First-principles data

Compound; Space group; Method; Result
LuAs2O4Cl; P4/mmm, no. 123; PBEsol; volume 13.4 Å^3/atom
Pb2SrO2Br2; C2/m, no. 12; r2SCAN+rVV10; lowest optical phonon frequency at Γ (imaginary shown as negative) 45.27 cm⁻¹
SnHf3Se5Te3; P3m1, no. 156; rVV10; "elastic constant C33 40.09 GPa; elastic constant C44 7.64 GPa; Hill-averaged Poisson ratio 0.282"
ordered Hg0.25Zn0.75S0.5Te0.5; R3m, no. 160; PET-OMAD-S+D3(BJ) (machine-learned potential); bulk modulus K 59 GPa